Calculated properties

BiAsSe3 (Pnma)
functional: rev-vdW-DF2
magnetic moment: 0.00 μB/atom

InCoHf₂ (Fm-3m)
functional: r2SCAN+rVV10
magnetic moment: 0.00 μB/atom

W₂AgSbO₈ (C2/m)
functional: r2SCAN+rVV10
magnetic moment: 0.00 μB/atom

La5MgIn3 (P63/mcm)
functional: DFT (r2SCAN)
magnetic moment: 0.00 μB/atom

MnLaO₃ (Pnma)
functional: DFT (r2SCAN)
magnetic moment: 0.80 μB/atom

InPt₈ (I4/mmm)
functional: DFT (r2SCAN)
magnetic moment: 0.00 μB/atom

Sc₃CO₂ (Immm)
functional: r2SCAN+rVV10
magnetic moment: 0.00 μB/atom

Al₃Fe₈ (R-3m)
functional: DFT-PBEsol
magnetic moment: 0.00 μB/atom

BaB₄S₇ (Pmn2₁)
functional: r2SCAN+rVV10
magnetic moment: 0.00 μB/atom

MnP-type RhAs
functional: r2SCAN+rVV10
magnetic moment: 0.00 μB/atom

MgAgAs-type PbAuY
functional: DFT (LDA)
magnetic moment: 0.00 μB/atom

Pb15Zr16SnO48 (Imm2)
functional: hybrid DFT (HSE06)
magnetic moment: 0.00 μB/atom

TlPdLa (P-62m)
functional: DFT (r2SCAN)
magnetic moment: 0.00 μB/atom

KCuZnTe2 (I-4m2)
functional: DFT (r2SCAN)
magnetic moment: 0.00 μB/atom

monoclinic VTe₂
functional: r2SCAN+rVV10
remark: the magnetic order is undecided
magnetic moment: 0.50 μB/atom

jadeite (NaAlSi2O6) (C2/c)
functional: r2SCAN+rVV10
magnetic moment: 0.00 μB/atom

Th4Os2I3 (P-3m1)
functional: r2SCAN+rVV10
magnetic moment: 0.00 μB/atom

GaZnAgTe₃ (C222)
functional: r2SCAN+rVV10
magnetic moment: 0.00 μB/atom

VTa₂O₆ (P4₂/mnm)
functional: r2SCAN+U+rVV10
magnetic moment: 0.00 μB/atom

Sn₁₅TiMg₁₆As₁₆P₁₆ (C2)
functional: HSEsol
magnetic moment: 0.00 μB/atom

Ga₃Zr₆Hf₄Sb₃ (P-62m)
functional: DFT (r2SCAN)
magnetic moment: 0.00 μB/atom

IrFeSb₄C₆O₆F₂₆ (P1)
functional: r2SCAN+rVV10
remark: the magnetic order is undecided
magnetic moment: 0.11 μB/atom

ThOs4B4 (P42/n)
functional: DFT (r2SCAN)
magnetic moment: 0.00 μB/atom

Zn₆Pr₂Si₃ (P-62m)
functional: DFT (r2SCAN)
remark: 4f moments left out
magnetic moment: 0.00 μB/atom